[DFT (r2SCAN)] a-InGaZnO₄ at a low density of 5.53 g/cm³, Ga atom (bonded to 4 O; 3.84 Å from the defect) at interstitial H (charge -1; as a hydroxyl; nearest metals Ga at 2.4 Å, Zn at 2.5 Å, Zn at 2.5 Å, Zn at 2.9 Å and Ga at 3.1 Å) (remark: not checked against measurements; a learned potential made the glass; it may ionize in a larger cell; metals trap two of the electrons, and in HSE06 such forms are almost never as stable as charge +1; includes a lasting rearrangement of the glass; without the cell's charged background, about 0.2 eV higher per unit of positive charge; with the core hole its sign may differ): Ga 1s XPS binding energy shift (initial-state approximation) referenced to the mean of all Ga sites in the defect-free film = -0.05 eV, change in the atom's initial-state Ga 1s binding energy on introducing the defect = 0.09 eV
[DFT (r2SCAN)] amorphous In-Ga-Zn-O (In:Ga:Zn = 1:3:6), Ga atom (bonded to 4 O; 3.65 Å from the defect) at an O vacancy (charge +2; the missing O was bonded to 1 Ga and 3 Zn; nearest metals Zn at 2.2 Å, Ga at 2.5 Å, Zn at 2.6 Å, Zn at 2.7 Å and Zn at 3.4 Å) (remark: not checked against measurements; a learned potential made the glass; without the cell's charged background, about 0.2 eV higher per unit of positive charge; with the core hole its sign may differ): Ga 1s XPS binding energy shift (initial-state approximation) referenced to the mean of all Ga sites in the defect-free film = 0.05 eV, change in the atom's initial-state Ga 1s binding energy on introducing the defect = -0.11 eV
[DFT (r2SCAN)] amorphous In-Ga-Zn-O (In:Ga:Zn = 4:2:3), Ga atom (bonded to 4 O; 3.91 Å from the defect) at an O vacancy holding one H (charge -1; as H on metal; the missing O was bonded to 3 In; nearest metals In at 1.7 Å, In at 2.1 Å, In at 2.3 Å, Ga at 3.0 Å and Zn at 3.1 Å) (remark: not checked against measurements; a learned potential made the glass; it may ionize in a larger cell; metals trap two of the electrons, and in HSE06 such forms are almost never as stable as charge +1; without the cell's charged background, about 0.2 eV higher per unit of positive charge; with the core hole its sign may differ): Ga 1s XPS binding energy shift (initial-state approximation) referenced to the mean of all Ga sites in the defect-free film = 0.18 eV, change in the atom's initial-state Ga 1s binding energy on introducing the defect = 0.08 eV
[DFT (r2SCAN)] amorphous In-Ga-Zn oxide (In:Ga:Zn = 3:1:2), Ga atom (neighbours O at 1.84, 1.84, 1.87 and 1.87 Å; nearest metal Zn at 2.86 Å; 3.72 Å from the defect) at interstitial H (charge +1; as a hydroxyl; nearest metals Zn at 2.3 Å, Zn at 2.3 Å, Zn at 2.5 Å, In at 2.6 Å and In at 2.7 Å) (remark: not checked against measurements; a learned potential made the glass; without the cell's charged background, about 0.2 eV higher per unit of positive charge; with the core hole its sign may differ): Ga 1s XPS binding energy shift (initial-state approximation) referenced to the mean of all Ga sites in the defect-free film = 0.00 eV, change in the atom's initial-state Ga 1s binding energy on introducing the defect = 0.36 eV
[DFT (r2SCAN)] Ga₂O₃ in the amorphous phase, Ga atom (bonded to 5 O; 3.69 Å from the defect) at an O vacancy (charge +2; the missing O was bonded to 3 Ga; nearest metals Ga at 2.0 Å, Ga at 2.1 Å, Ga at 2.7 Å, Ga at 3.0 Å and Ga at 3.0 Å) (remark: not checked against measurements; a learned potential made the glass; without the cell's charged background, about 0.2 eV higher per unit of positive charge; with the core hole its sign may differ): Ga 1s XPS binding energy shift (initial-state approximation) referenced to the mean of all Ga sites in the defect-free film = -0.06 eV, change in the atom's initial-state Ga 1s binding energy on introducing the defect = 0.13 eV
[DFT (r2SCAN)] amorphous ternary oxide containing gallium and zinc in a mole ratio of 5 to 1, Ga atom (bonded to 5 O; to 4 O without the defect; 2.30 Å from the defect) at interstitial H (charge -1; as a hydroxyl; nearest metals Ga at 2.3 Å, Ga at 2.4 Å, Ga at 2.4 Å, Ga at 2.9 Å and Ga at 3.0 Å) (remark: not checked against measurements; a learned potential made the glass; metals trap two of the electrons, and in HSE06 such forms are almost never as stable as charge +1; without the cell's charged background, about 0.2 eV higher per unit of positive charge; with the core hole its sign may differ): Ga 1s XPS binding energy shift (initial-state approximation) referenced to the mean of all Ga sites in the defect-free film = -0.66 eV, change in the atom's initial-state Ga 1s binding energy on introducing the defect = -0.84 eV
[DFT (r2SCAN)] amorphous In-Ga oxide (In:Ga = 1:1), Ga atom (bonded to 5 O; 3.24 Å from the defect) at an O vacancy holding one H (charge -1; as H on metal; the missing O was bonded to 3 In and 1 Ga; nearest metals In at 2.0 Å, Ga at 2.1 Å, In at 2.2 Å, In at 2.4 Å and Ga at 3.2 Å) (remark: not checked against measurements; a learned potential made the glass; it may ionize in a larger cell; metals trap two of the electrons, and in HSE06 such forms are almost never as stable as charge +1; without the cell's charged background, about 0.2 eV higher per unit of positive charge; with the core hole its sign may differ): Ga 1s XPS binding energy shift (initial-state approximation) referenced to the mean of all Ga sites in the defect-free film = 0.16 eV, change in the atom's initial-state Ga 1s binding energy on introducing the defect = -0.06 eV
[DFT (r2SCAN)] amorphous In-Ga-Zn-O (In:Ga:Zn = 5:1:3), Ga atom (bonded to 4 O; 2.78 Å from the defect) at an O vacancy holding one H (charge +1; as H on metal; the missing O was bonded to 2 In, 1 Ga and 1 Zn; nearest metals In at 2.0 Å, In at 2.2 Å, Zn at 2.5 Å, Ga at 2.8 Å and Zn at 3.6 Å) (remark: not checked against measurements; a learned potential made the glass; the structure isn't a minimum in HSE06; without the cell's charged background, about 0.2 eV higher per unit of positive charge; with the core hole its sign may differ): Ga 1s XPS binding energy shift (initial-state approximation) referenced to the mean of all Ga sites in the defect-free film = 0.29 eV, change in the atom's initial-state Ga 1s binding energy on introducing the defect = 0.20 eV
[DFT (r2SCAN)] amorphous ternary oxide containing indium and gallium in a mole ratio of 1 to 2, Ga atom (bonded to 4 O; 3.97 Å from the defect) at an O vacancy (charge +2; the missing O was bonded to 2 In and 2 Ga; nearest metals In at 2.1 Å, Ga at 2.4 Å, Ga at 2.5 Å, In at 2.5 Å and Ga at 3.6 Å) (remark: not checked against measurements; a learned potential made the glass; without the cell's charged background, about 0.2 eV higher per unit of positive charge; with the core hole its sign may differ): Ga 1s XPS binding energy shift (initial-state approximation) referenced to the mean of all Ga sites in the defect-free film = 0.01 eV, change in the atom's initial-state Ga 1s binding energy on introducing the defect = 0.14 eV
[DFT (r2SCAN)] amorphous In-Ga-Zn-O (In:Ga:Zn = 1:2:1), Ga atom (bonded to 5 O; to 4 O without the defect; 2.43 Å from the defect) at interstitial H (charge -1; as a hydroxyl; nearest metals Ga at 2.4 Å, In at 2.5 Å, Ga at 3.0 Å, In at 3.3 Å and Ga at 3.3 Å) (remark: not checked against measurements; a learned potential made the glass; metals trap two of the electrons, and in HSE06 such forms are almost never as stable as charge +1; includes a lasting rearrangement of the glass; without the cell's charged background, about 0.2 eV higher per unit of positive charge; with the core hole its sign may differ): Ga 1s XPS binding energy shift (initial-state approximation) referenced to the mean of all Ga sites in the defect-free film = 0.26 eV, change in the atom's initial-state Ga 1s binding energy on introducing the defect = -0.04 eV
[DFT (r2SCAN)] amorphous In-Ga-Zn-O (In:Ga:Zn = 2:1:1), Ga atom (bonded to 4 O; 2.31 Å from the defect) at an O vacancy (charge +2; the missing O was bonded to 1 In and 2 Ga; nearest metals Ga at 2.3 Å, In at 2.5 Å, Ga at 2.6 Å, In at 3.1 Å and In at 3.6 Å) (remark: not checked against measurements; a learned potential made the glass; without the cell's charged background, about 0.2 eV higher per unit of positive charge; with the core hole its sign may differ): Ga 1s XPS binding energy shift (initial-state approximation) referenced to the mean of all Ga sites in the defect-free film = -0.09 eV, change in the atom's initial-state Ga 1s binding energy on introducing the defect = 0.00 eV
[DFT (r2SCAN)] amorphous In-Ga-Zn-O (In:Ga:Zn = 4:1:1), Ga atom (bonded to 4 O; 3.23 Å from the defect) at interstitial H (charge -1; as a hydroxyl; nearest metals In at 2.4 Å, Zn at 2.6 Å, In at 2.8 Å, In at 2.8 Å and In at 3.1 Å) (remark: not checked against measurements; a learned potential made the glass; metals trap two of the electrons, and in HSE06 such forms are almost never as stable as charge +1; includes a lasting rearrangement of the glass; without the cell's charged background, about 0.2 eV higher per unit of positive charge; with the core hole its sign may differ): Ga 1s XPS binding energy shift (initial-state approximation) referenced to the mean of all Ga sites in the defect-free film = -0.03 eV, change in the atom's initial-state Ga 1s binding energy on introducing the defect = 0.08 eV
[DFT (r2SCAN)] amorphous In-Ga-Zn oxide (In:Ga:Zn = 1:3:2), Ga atom (bonded to 4 O; 3.01 Å from the defect) at interstitial H (charge -1; as a hydroxyl; nearest metals Zn at 2.2 Å, Ga at 2.5 Å, Ga at 2.7 Å, In at 2.8 Å and Ga at 3.0 Å) (remark: not checked against measurements; a learned potential made the glass; it may ionize in a larger cell; metals trap two of the electrons, and in HSE06 such forms are almost never as stable as charge +1; includes a lasting rearrangement of the glass; without the cell's charged background, about 0.2 eV higher per unit of positive charge; with the core hole its sign may differ): Ga 1s XPS binding energy shift (initial-state approximation) referenced to the mean of all Ga sites in the defect-free film = -0.24 eV, change in the atom's initial-state Ga 1s binding energy on introducing the defect = -0.38 eV